DFT results

Calculations on Ba2F2FeO2 [I4/mmm, No. 139] with r2SCAN+rVV10 yield a density of states within about 0.2 eV of the Fermi level of 0.077 states/eV per atom, a spin polarisation near the Fermi level of -32.44 % and a largest spin moment on one atom of 3.466 μB.